DFT results

GGA-PBEsol predicts that As substituting for O (site 1 of 3) in NaH3N2C2O3 in P2_1/m, No. 11 (1 in 12) has a substitution energy of 4.16 eV.

LDA gives Ge substituting for Sb in AlInPSb in Pmc2_1, No. 26 (1 in 8) (remark: doubtful: it includes the strain energy of another functional's geometry) a substitution energy of 0.37 eV.

PET-MAD-S 1.6 (machine-learned potential) gives Au substituting for Mo in MoP2 in Cmc21 (1 in 12) a substitution energy of 3.32 eV.

r²SCAN gives Si substituting for Sn (site 3 of 3) in Sn3Ge4 in P-1, No. 2 (1 in 12) a substitution energy of 0.18 eV.

GGA-PBEsol gives Co substituting for Zr in B1 ZrC (1 in 16) a substitution energy of 5.67 eV.

GGA-PBEsol gives Cd substituting for In (4-fold site) in In3Zn4La2Mg in C222, No. 21 (1 in 9) a substitution energy of 0.45 eV.

r²SCAN+rVV10 predicts that Ge substituting for W in ZnWO4 in P2/c (1 in 4) has a substitution energy of 6.53 eV.

GGA-PBEsol predicts that Cd substituting for Mg (13-fold site) in anticotunnite Mg2Si (1 in 32) has a substitution energy of 0.62 eV.

GGA-PBEsol predicts that Se substituting for Cl (next to 2 Cd and 2 Sr) in CdPbSrO2Cl2 in Cm, No. 8 (1 in 8) has a substitution energy of 2.55 eV.

r²SCAN gives Sb substituting for Ge (site 4 of 6) in ordered Ge0.75Si0.25 in P2_1/m, No. 11 (1 in 24) a substitution energy of 0.95 eV.

r²SCAN gives Cs substituting for Rb in CaRbH2F in P4/mmm, No. 123 (1 in 6) a substitution energy of -0.06 eV.

HSE gives Pb substituting for In (site 2 of 2) in In3RhMg12 in P4/mmm, No. 123 (1 in 6) a substitution energy of -0.02 eV.

LDA gives Sb substituting for Te (site 1 of 2) in Ga2Ag2STe3 in C2, No. 5 (1 in 12) (remark: doubtful: it includes the strain energy of another functional's geometry) a substitution energy of 1.01 eV.

PET-OMat-S (machine-learned potential) gives Sn substituting for As in Pt5ZrAs in P4/mmm, No. 123 (1 in 4) a substitution energy of -0.27 eV.

r²SCAN predicts that Ge substituting for Ga (site 2 of 2) in ordered Ga0.6Al0.4As in I-4m2, No. 119 (1 in 9) has a substitution energy of 1.84 eV.

r²SCAN-L predicts that As substituting for S (site 3 of 8) in WNbS4 in R3m, No. 160 (1 in 24) (remark: doubtful: it includes the strain energy of another functional's geometry) has a substitution energy of 2.26 eV.